Calculated properties

r²SCAN+rVV10 gives non-polar orthorhombic Hf0.75Zr0.25O2 (space group Pbcn) doped with 6.25 cat.% Ga and charge-balanced by oxygen vacancies on 1.56% of oxygen sites (stress-free, one quasi-random Hf23Zr7Ga2O63 cell) a mean qB(Ga) of 2.02 e, a mean qB(Hf) of 2.73 e, a mean qB(Zr) of 2.69 e and a mean qB(O) of -1.36 e. r²SCAN+rVV10 gives sphalerite-type GaN with Be and Zr occupying 4.17% and 4.17% of the cation sublattice, respectively (stress-free, one quasi-random Ga44Be2Zr2N48 cell) a mean qB(Ga) of 1.65 e, a mean qB(Zr) of 2.29 e, a mean qB(Be) of 1.73 e and a mean qB(N) of -1.68 e. r²SCAN+rVV10 gives layered hexagonal phase of GaN containing magnesium at 8.33% and hafnium at 8.33% of the cation sites, constrained to stay flat (clamped to the wurtzite phase's (0001) plane at +2% biaxial strain, one quasi-random Ga40Mg4Hf4N48 cell) a mean qB(Ga) of 1.69 e, a mean qB(Mg) of 1.71 e, a mean qB(Hf) of 2.36 e and a mean qB(N) of -1.75 e. r²SCAN+rVV10 predicts that zinc blende GaN with Cr on 25% of the cation sites (stress-free, one quasi-random Ga36Cr12N48 cell) has a mean qB(Ga) of 1.64 e, a mean qB(Cr) of 1.54 e and a mean qB(N) of -1.62 e. r²SCAN+rVV10 gives polar orthorhombic (Pca21) ZrO2 with Ga on 6.25% of the cation sites and compensating vacancies on 1.56% of the O sites (clamped to the polar phase's (111) plane at +1% biaxial strain, in its own lowest orientation, one quasi-random Zr30Ga2O63 cell) a mean qB(Ga) of 2.00 e, a mean qB(Zr) of 2.69 e and a mean qB(O) of -1.34 e. r²SCAN+rVV10 predicts that planar-constrained hexagonal h-GaN with 4.17% of the cations replaced by Cr (stress-free, one quasi-random Ga46Cr2N48 cell) has a mean qB(Ga) of 1.71 e, a mean qB(Cr) of 1.62 e and a mean qB(N) of -1.70 e. r²SCAN+rVV10 gives layered hexagonal (held flat) GaN with Li on 8.33% of the cation sites and Hf on 16.7% of the cation sites (stress-free, one quasi-random Ga36Hf8Li4N48 cell) a mean qB(Ga) of 1.69 e, a mean qB(Hf) of 2.37 e, a mean qB(Li) of 0.88 e and a mean qB(N) of -1.73 e.